First-principles data

[optB88-vdW//r2SCAN+rVV10] bare tungsten(110), MoOCl4 adsorbed on a full inhibitor layer of butylphosphonic acid (bound by BuPO3H2 → PC4H10O3* + ½ H2; 5.4 per nm²), less one molecule per cell,, 1.48 nm² of surface per supercell (remark: not checked against measurements; the adsorbed precursor is ionized, so this holds only at about one per cell; the reference layer relaxed to a lower form): molecular adsorption energy (negative if bound) = -2.74 eV
[r²SCAN] atom of copper in place of silicon at the coincidence boundary between the Si-terminated (111) face of CoSi2 and (0001)-oriented β-Si3N4, solute occupying an Si site 0.7 Å from the interface plane, one per 0.49 nm², surface cells matched 4:1, rotated by 0°, Si3N4 strained -1.2% and -1.2% (remark: not checked against measurements; an idealized interface, with no sites tried inside the Si3N4): impurity segregation energy with respect to a substitutional lattice site in bulk CoSi2 (negative if bound) = 0.05 eV
[scalar-relativistic r2SCAN] isolated neutral S–I diatomic system, lowest electronic state found, classical scattering, repulsive part of the potential, I projectile on a stationary S target, lab-frame energy (remark: not checked against measurements): nuclear stopping cross section at 496 eV = 735 eV Å², nuclear stopping cross section at 1488 eV = 1300 eV Å², nuclear stopping cross section at 4958 eV = 2170 eV Å², nuclear stopping cross section at 14875 eV = 3110 eV Å²
[HSE06-D3(BJ)//r2SCAN+rVV10] fluorinated bixbyite In2O3(111), F areal density 3.4 × 10¹⁴ cm⁻², reaction In(OCH3)3* → In vacancy + In(OCH3)3(g) at a top In atom (originally bonded to 3 O and 3 F), periodic surface cell, 1.78 nm² in area (remark: not checked against measurements): desorption energy of the etching product = 6.98 eV